Simulation summary

Formula, Space group, Case, observed, Functional, Result
YPtSi, P2_13, -, -, r²SCAN, average volume per atom 20.4 A^3/atom
TcPt3, Pm-3m, -, -, r²SCAN, incompressibility 255 GPa
CuTaS3, Pnma, -, -, r2SCAN+rVV10, total magnetic moment per atom 0.00 μB per atom
spinel manganese(IV) oxide, -, "u: 10.0, double counting: following, kelvin: 600", -, PBEsol+DMFT at 600 K with U = 10 eV, magnetic-ion contribution to the states at the poorer edge of the DMFT gap (0 if there is no gap or a wide band sets it) 55 %
BaCo4SnO7, I-4, -, -, PBE+U, maximum on-site magnetic moment 2.35 μ_B; magnetization 0.00 T; FM stabilisation energy against the most favourable competing order -87 meV per magnetic atom
Li2BaHfSi2O8, P-3, -, -, the Bethe-Salpeter equation (on r2SCAN's bands), BSE-calculated electron–hole binding energy of the lowest-lying spin-singlet exciton 1.072 eV; first bright exciton energy above S_1 0.000 meV; total oscillator strength of the lowest bright exciton 0.30 per nm³; first bright exciton's oscillator strength in its most strongly absorbed polarisation 0.4 per nm³; exciton singlet–triplet splitting 55.7 meV
Ag2FeO3, Cmc21, -, -, r²SCAN, average volume per atom 14.1 A^3/atom
Cs2PbZnF6, P4mm, -, -, PBE0, theoretical lowest direct bandgap 5.85 eV; density 5.61 g/cc; E_compound − E_competing phases 52 meV per atom
Sr2AgO3, Immm, -, -, HSE, average volume per atom 15.7 A^3/atom
Sr2LuGaO5, Ima2, -, -, r²SCAN, density 6.15 g/cc; E_compound − E_competing phases 26 meV per atom; cohesive energy E_c 5.80 eV atom⁻¹
Ca2OsH6, Fm-3m, -, -, r²SCAN, shear modulus G 44.9 GPa; elastic modulus 109 GPa
Ba2SrWO6, P2_1, -, -, HSE, theoretical electronic band gap 4.30 eV
Y2BeB3, P6/mmm, -, -, r²SCAN, Fermi-level density of states projected onto boron p orbitals 0.086 per eV per atom of any kind
Fe3NiAs4, Pmc2_1, "double counting: fixed, kelvin: 600", -, "PBEsol+DMFT at 600 K with a fixed double counting, paramagnetic", DMFT bandgap E_g in the PM phase 0.0 eV; DMFT mass enhancement 1/Z 1.8; coefficient of the T-linear electronic heat capacity per formula unit in DMFT 29.8 mJ/(mol K²); largest long-lived local moment along one axis in paramagnetic DMFT 0.7 μ_B; maximum DMFT instantaneous local moment √⟨m_z²⟩ 1.89 μ_B
Cs4RaU3O12, Fmm2, -, -, r2SCAN+rVV10, incompressibility 54 GPa
TbIrBi, P6_3mc, -, -, r²SCAN, ΔE_f -0.65 eV atom⁻¹
CsCuZnTe2, I-4m2, -, -, GGA-PBE, total magnetic moment per atom 0.00 μB per atom
Ag2HfF6, P-3m1, -, -, HSE, ΔE_f -2.65 eV atom⁻¹
CsCr5Se8, Immm, -, -, r²SCAN, maximum on-site magnetic moment 2.94 μ_B; magnetization 0.00 T; FM stabilisation energy against the most favourable competing order -3 meV per magnetic atom
KCr2SbO6, Cmcm, -, -, r²SCAN, density 3.96 g/cc; E_compound − E_competing phases 18 meV per atom; cohesive energy E_c 4.83 eV atom⁻¹
AuGeAs, C2, -, -, HSE, theoretical electronic band gap 0.45 eV
LuNi5P3, Cmcm, -, -, r²SCAN, ΔE_f -0.78 eV atom⁻¹
LiPbF3, R-3c, -, -, r2SCAN+rVV10, density 7.75 g/cc; cohesive energy E_c 4.30 eV atom⁻¹
Ta2NbBr7, I4/mmm, -, -, HSE, theoretical lowest direct bandgap 0.94 eV
OsBeB3, R3m, -, -, GGA-PBE, average volume per atom 8.6 A^3/atom
Pd5CuBi4, Pmm2, without spin polarization, -, r²SCAN, theoretical electronic band gap 0.00 eV
CsAgCd2Te3, Ama2, -, -, r2SCAN+rVV10, average volume per atom 36.5 A^3/atom
TmFeNi3B4, Pmm2, -, -, GGA-PBE, ΔE_f -0.47 eV atom⁻¹
PbCuF4, R-3, -, -, GGA-PBE, total magnetic moment per atom 0.17 μB per atom
hypochlorous acid (HClO), I-4, -, -, r2SCAN+D4, ΔE_f -0.41 eV atom⁻¹
AuIrF8, C2, -, -, r²SCAN, ΔE_f -1.40 eV atom⁻¹
RbAlSi3O8, Cc, -, "RbAlSi3O8 (Rb-feldspar, C2/m): density = 2.93 g/cm³ (from X-ray cell)", r²SCAN, density 2.50 g/cc; E_compound − E_competing phases 27 meV per atom; cohesive energy E_c 6.18 eV atom⁻¹